Zr4CN3 (space group Amm2) / vdW-DF3-opt1 / ΔEf: -1.31 eV/atom